| Crystal | System | Method | Remark | Maximum energy along the proposed reaction path, relative to the gas-phase reactant [eV] |
|---|---|---|---|---|
| reaction Ti(CH3)Cl3* → TiCl3* + CH3* on Al-terminated γ-TiAl(110) precovered with 8.8 Cl per nm² | surface cell area 1.37 nm² | optB88-vdW//rev-vdW-DF2 | the same calculation in rev-vdW-DF2 missed its lab check on clean surfaces' barriers; the layer has a lower arrangement that the search missed; the surface itself rearranges; counts from the reactant's rearranged layer; the top may be too high, as its layer is in a higher form than the reactant's; the search may have missed a lower arrangement of the layer; may include a further rebuilding of the surface; the layer is metastable; no saddle, and the path may rise further | 1.32 |
| reaction Ru(PhEt)(chd)* → Ru(PhEt)* + chd* on Ru(10-15) precovered with 5.9 NH per nm² | 1.69 nm² cell, PhEt: ethylbenzene, chd: 1,3-cyclohexadiene | r2SCAN+rVV10//rev-vdW-DF2 | the same calculation in rev-vdW-DF2 missed its lab check on clean surfaces' barriers; the layer rearranges into a higher form than its reference, and a lower one may exist; the search may have missed a lower arrangement of the layer; no saddle, as the path falls straight to the products | -3.38 |